Computed values

gaseous TeOF2⁻ (doublet, anion of: difluorooxotellurium) was studied in ωB97X-D3(BJ), where its harmonic frequency ω_1 (of 6 modes, lowest first) equals 122 cm⁻¹, its harmonic frequency ω_2 (of 6 modes, lowest first) equals 165 cm⁻¹, its harmonic frequency ω_3 (of 6 modes, lowest first) equals 279 cm⁻¹, its harmonic frequency ω_4 (of 6 modes, lowest first) equals 415 cm⁻¹, its harmonic frequency ω_5 (of 6 modes, lowest first) equals 438 cm⁻¹ and its harmonic frequency ω_6 (of 6 modes, lowest first) equals 861 cm⁻¹.
The reaction [C3H8N]* + HfCl4 → Cl* + [C3H8N]HfCl3* at a full inhibitor layer of trimethylamine (bound by NMe3 → C3H8N* + ½ H2; 3.4 per nm²) on clean W(110) surface (1.48 nm² periodic slab model) was studied in r2SCAN+rVV10 (remark: includes a rearrangement of the surface), where its interatomic distance between the reacting hafnium and nitrogen atoms at the transition state equals 2.85 Å, its interatomic distance between the reacting hafnium and chlorine atoms at the transition state equals 2.72 Å and its interatomic distance between the reacting chlorine and tungsten atoms at the transition state equals 2.63 Å.
Within r2SCAN+rVV10, a 5-atom Ru cluster on bare rutile TiO2(110) (unreacted with the surface) (remark: this method missed its lab check; depends on the slab's thickness) is found to have an energy of the heaped or upright form less the flat-lying form of -1.14 eV.
AlB2-type Ga2Ba [No. 191] (at the r2SCAN equilibrium geometry) was studied in r²SCAN, where its average Fermi velocity equals 4.59 ×10⁵ m/s.
A Si atom (bonded to 4 N at 1.69 to 1.78 Å; 6.4 Å into the amorphous Si3N4 from the interface) in a stack of atomistic model 2 of a layer of SiO2 on top of Si3N4 was studied in HSE06 ΔSCF (remark: atoms' shifts narrowly missed their lab check; one small model of the interface; the frozen core made Si's shifts 12% too large in test molecules), where its Si 2p core-level shift with respect to the mean binding energy in the a-Si3N4 interior equals 0.28 eV.
Within rev-vdW-DF2, surface decomposition of SiBrCl2* to SiCl2* + Br* on the Si termination of Mo3Si(110) (remark: not checked against measurements) is found to have a reaction energy at infinite separation of the adsorbed species of 0.02 eV.
The reaction MoOCl4 → MoOCl3* + Cl* (dissociative adsorption) on Ir(111) clean surface (1.02 nm² simulation cell) was studied in r2SCAN+rVV10, where its zero-point energy correction to the reaction energy from the separated reactants to the product equals 0.01 eV.
Within r2SCAN+rVV10//rev-vdW-DF2, scission of AlClF2* into AlClF* and F* on γ-TiAl(110) terminated by Al (remark: the same calculation in rev-vdW-DF2 missed its lab check; the slab's lower magnetic state isn't used) is found to have an E_a from the adsorbed reactant of 0.82 eV and a transition-state energy relative to the gas-phase reactant of -1.66 eV.
the Al(C2H5)2F adsorbate on the Al/Co-terminated CoAl(110) facet was studied in rev-vdW-DF2 (remark: this method missed its lab check on binding energies; some starts fell apart, so it may be short-lived), where its ΔG_ads (harmonic approximation, 200 °C, 10 Pa) equals -0.33 eV, its ΔG_ads (harmonic approximation, 300 °C, 10 Pa) equals -0.03 eV and its ΔG_ads (harmonic approximation, 400 °C, 10 Pa) equals 0.26 eV.
Within r2SCAN+rVV10, La-doped polar orthorhombic ZrO2 (Pca2₁) with La on 6.25% of cation sites, compensating vacancies on 1.56% of O sites, and the dopants filling adjacent cation planes normal to b in turn (stress-free Zr30La2O63 cell, monodomain, 1 = long axis, 3 = polarization direction with fluorite as the nonpolar reference) (remark: not checked against measurements) is found to have a C44 of 83 GPa, a C55 of 76 GPa and a C66 of 108 GPa.
the surface reaction Mo(CH2CHCHCH2)3_ads → Mo(CH2CHCHCH2)2(CH2CHCCH2)_ads + H_ads on single-crystal Mo(110) was studied in harmonic transition-state theory on r2SCAN+rVV10//rev-vdW-DF2 (remark: the same calculation in rev-vdW-DF2 missed its lab check on barriers), where its log10(k_1/s⁻¹), forward step, T = 200 °C equals 9.1, its log10(k_1/s⁻¹), forward step, T = 300 °C equals 9.9, its log10(k_1/s⁻¹), forward step, T = 400 °C equals 10.4, its 300 °C reverse rate constant per site at unit coverages, log10(k/s⁻¹) equals 2.5 and its log10 of the reaction probability per incident gas molecule at 300 °C equals 0.0.
Within unimolecular rate theory on r2SCAN-D4//PBE0-D3(BJ), gaseous Al(CH3CH(CH2)CH3)I2 (10 Pa in N2 carrier gas at 100 Pa) (remark: the same calculation in ωB97M-V missed its lab check on main-group rates) is found to have a log10(total rate constant/s⁻¹) for single-step unimolecular thermal decomposition at 100 °C of -1.2, a log10(total rate constant/s⁻¹) for single-step unimolecular thermal decomposition at 200 °C of 1.7, a log10(total rate constant/s⁻¹) for single-step unimolecular thermal decomposition at 300 °C of 3.6, a log10(total rate constant/s⁻¹) for single-step unimolecular thermal decomposition at 400 °C of 4.9 and a T at which k_uni,tot = 0.01 s⁻¹ (one-step decomposition) of 80 °C.
HCHO adsorbed on bare TiN(100) (coverage 0.86 per nm², intact) was studied in r2SCAN+rVV10 (remark: this method missed its lab check), where its ΔE_ads (negative means binding) equals -1.67 eV.
Within r2SCAN+rVV10, a C atom (bonded to 3 H and Si) of intact adsorbed SiH3Me on clean Cu(111) surface (surface coverage 1.14 nm⁻²) is found to have a C-H bond distance of 1.09 Å, a C-Si bond distance of 1.87 Å and a height along the surface normal, measured from the adsorbate-free slab's topmost heavy atom of 3.2 Å.
Within r2SCAN+rVV10, a C atom (bonded to 3 H and C; one of 3 alike) of gaseous triethoxoaluminium (Al(OEt)3) (isolated molecule) is found to have a C-H bond distance of 1.09 Å and a d_C-C of 1.52 Å.
Within RPBE-D3//r2SCAN+rVV10, HNMe2 adsorbed on hydroxylated wurtzite ZnO(0001), with 5.6 bridging OH per nm² (coverage 0.92 per nm², intact) (remark: not checked against measurements; the slab has an unscreened polarization field; a bond of the surface opens) is found to have a ΔE_ads (negative means binding) of -1.17 eV.
Within PBEsol, monoclinic (P21/c) ZrO2 with Lu on 6.25% of the cation sites and Ta on 6.25% of the cation sites (stress-free, one quasi-random Zr28Lu2Ta2O64 cell) (remark: not checked against measurements) is found to have an energy above the polar orthorhombic phase (Pca2_1) of -49.7 meV per formula unit.
tetragonal ZnNi was studied in RPBE (remark: not checked against measurements), where its total Fermi surface area, summed over both spins equals 30.0 Å⁻², its average Fermi velocity equals 7.64 ×10⁵ m/s and its g(E_F), electronic density of states per atom at the Fermi level equals 0.308 states/(eV atom).
L12 In3Y was studied in r2SCAN + Boltzmann transport with electron-phonon scattering (remark: this method missed its lab check), where its resistivity due to electron-phonon scattering at 295 K equals 13.4 micro-ohm cm and its electron mean free path λ at 295 K, from the ρλ product and the phonon-limited resistivity equals 8.41 nm.
Within dielectric-dependent range-separated hybrid r2SCAN, an adatom of Au on free-standing monolayer PdSe2 (pentagonal) (remark: such values missed their lab check) is found to have a (+1/0) defect level above the top of the valence band of 0.58 eV, a (+1/0) defect level below the bottom of the conduction band of 2.22 eV, a (+1/0) charge transition level relative to the vacuum level of -5.72 eV, a (0/−1) defect level above the top of the valence band of 1.62 eV, a (0/−1) defect level below the bottom of the conduction band of 1.19 eV and a (0/-1) charge transition level relative to the vacuum level of -4.68 eV.
Within ωB97M-V//ωB97X-D3(BJ), gaseous ReS2⁺ (triplet, cation of: rhenium disulfide) (remark: the singlet is spin-contaminated, so the true gap may differ much; a ground state's spin is unsure) is found to have an electronic energy difference (singlet minus triplet) of 0.09 eV.
Within HSE06 ΔSCF on r2SCAN geometries, an In atom (with a share of the trapped electrons; neighbours O at 2.09, 2.13, 2.31 and 2.32 Å; nearest metal Zn at 2.60 Å; 4.65 Å from the defect) at interstitial H (charge -1; as a hydroxyl; nearest metals Zn at 2.4 Å, Zn at 2.5 Å, Zn at 2.6 Å, Ga at 2.6 Å and Zn at 3.0 Å) in amorphous indium gallium zinc oxide with an atomic ratio of In:Ga:Zn = 1:3:6 (remark: not checked against measurements; a learned potential made the glass; metals trap two of the electrons, and in HSE06 such forms are almost never as stable as charge +1; includes a lasting rearrangement of the glass; without the cell's charged background, about 0.2 eV higher per unit of positive charge) is found to have an In 3d core-level binding energy shift relative to the In average in the defect-free film of -0.77 eV.
the gas-phase dissociative electron attachment e⁻ + TeH(NHMe) → TeH + NHMe⁻ was studied in CCSD(T)//ωB97X-D3(BJ) (remark: not checked against measurements), where its thermochemical onset at 0 K equals 1.46 eV.
an ordinary C–C bond in the vicinity of the interface of SiO2 with the polar surfaces of 4H-SiC (model 4) (1.1 Å into the 4H-SiC from interface 1, the Si face, (0001), of 4H-SiC against SiO2, at a site bonded to 1 C + 3 Si) was studied in HSE06 (remark: one site in one model), where its net spin polarization N↑ − N↓ in charge state -1 equals 1 μ_B, its minimum C–C distance across the vacancy (q = -1) equals 1.53 Å and its highest Hirshfeld atomic spin density, on C, q = -1 equals 0.48 μ_B.
Within r2SCAN+rVV10, adsorbed W(CO)6 on the Si0.5Ge0.5(100)-2×1 surface with singly H-terminated dimers (one H per dimer atom) (adsorbed without dissociation, 0.82/nm²) (remark: one random arrangement of the alloy) is found to have an E_def(surface) of 0.00 eV, an adsorbate deformation energy of 0.01 eV, an interaction energy of the deformed adsorbate and surface of -0.45 eV and a ΔE_c,nl on adsorption (nonlocal dispersion term) of -0.36 eV.
YPd2Si [Pnma] (r2SCAN structure, axes c < b < a) was studied in PBEsol, where its ballistic conductance per unit area across the (111) plane equals 0.248 ×10¹⁵ S/m².
the loss of F⁻ from NiF3 on gas-phase electron attachment to leave neutral NiF2 was studied in PBE0-D3(BJ)//ωB97X-D3(BJ) (remark: not checked against measurements), where its thermochemical onset at 0 K equals -1.28 eV.
Indium substituting for carbon in 4H-carborundum (4H, C(h) site, charge state +2, 3 unpaired electrons) was studied in r²SCAN, where its separation between the indium atom and each of its 4 nearest silicon atoms equals 2.35 Å and its radial force constant k_r between In and each of its 4 nearest Si neighbours equals 12.5 eV/Å².
Within r²SCAN, an O atom (bonded to 2 In and 2 Zn at 1.96 to 2.18 Å) in amorphous indium gallium zinc oxide with an atomic ratio of In:Ga:Zn = 2:1:3 (sample 2, generated by quenching, no defect introduced) (remark: such values missed their lab check; a learned potential made the glass) is found to have a ¹⁷O C_Q of -3.21 MHz and an asymmetry parameter η of the electric field gradient tensor of 0.42.
Within transition-state theory on HSE06-D3(BJ)//r2SCAN+rVV10, the reaction Ru(EtCp)2 → C14H17Ru* + H* (by C-H scission; Ru(EtCp)2 = bis(ethylcyclopentadienyl)ruthenium) at a full inhibitor layer of aniline (bound by aniline + OH* → C6H6N* + H2O; 3.6 per nm²) on Co native oxide surface model: wurtzite CoO(0001), 5.7 OH/nm², all bridging (surface cell area 1.40 nm², p = 10 Pa) (remark: not checked against measurements; an unconfirmed saddle; other bonds change too; the product can fall back, so it assumes a further step that takes 1 s; with estimated vibrations) is found to have a log10 of the net turnover frequency in s⁻¹ at 150 °C, neglecting competing reactions of -20.3, a log10 of the net turnover frequency in s⁻¹ at 250 °C, neglecting competing reactions of -19.1 and a log10 of the net turnover frequency in s⁻¹ at 350 °C, neglecting competing reactions of -18.3.
Within r2SCAN+rVV10//rev-vdW-DF2, the C(CC)CCHCHCH ring adsorbed on Al/Ir-terminated IrAl(110) (remark: the same calculation in rev-vdW-DF2 missed its lab check) is found to have a ΔE_form (ref. CH4(g) and H2(g)) of 10.16 eV.
Within r2SCAN+rVV10, the reaction OH* + aniline → NHPh* + H2O (surface group's replacement) on amorphous SiO2 with 4.1×10¹⁴ OH/cm² (1.45 nm² simulation cell) (remark: not checked against measurements; a higher saddle may lie on the way; one patch of a glass that a learned potential made) is found to have a surface reaction barrier from the adsorbed reactant, E_act of 1.66 eV, a ΔE_TS with reactants at infinite separation as reference of 0.53 eV, a reverse barrier from the adsorbed products of 0.64 eV and an energetic span of the reaction path, desorption included (largest rise from any state to a later one) of 1.66 eV.